Task: estimate the DFT (LDA) result for a delta2-MoN(10-10) slab (7.5 Å thick film).
Answer: surface energy γ 1.87 J m⁻²

Task: estimate the r2SCAN+D3(BJ) result for substitutional Cd on the In site in a sheet of InTe (substituted fraction x = 1/18) (remark: doubtful).
Answer: net spin magnetisation per cell 1 Bohr magnetons

Task: estimate the DFT (PBEsol) result for a C49 TiSi2(001) slab (Cmcm) (3.6 Å thick film).
Answer: mean distance to the closest neighbouring atom 2.441 Å, separation of the film's two opposite outermost atomic planes 1.971 Å and minimum interatomic distance 2.362 Å

Q: What does vdW-DF give for Ti2TaVSi4 (Pmmm)?
A: The atomic volume is 15.3 Å^3/atom.

Q: What does DFT (PBE) give for an YIn2N3(010) slab (Immm) (9.7 Å thick film)?
A: The surface energy γ is 0.77 J m⁻².

Task: estimate the DFT (PBE) result for a RuCo3Al4(110) slab (P4/mmm) (10.1 Å thick film).
Answer: calculated bandgap energy 0.00 eV

Task: estimate the DFT (PBEsol) result for a half-Heusler TiNiSi(110) slab (5.9 Å thick film).
Answer: surface energy γ 2.62 J m⁻²

Q: What does PET-OMAD-S (machine-learned potential) give for an InGaAlAs3(010) slab (Imm2) (4.1 Å thick film)?
A: The surface energy γ is 0.55 J m⁻².